LaSc2Fe9 (#166) was studied in r2SCAN+SOC, where its orbital moments (spins along a, La) equals -0.015 μB.
Within r²SCAN, V4SnC2S (#187) is found to have a Curie Weiss temperature of 25 K and a fastest magnon speed of 63 km/s.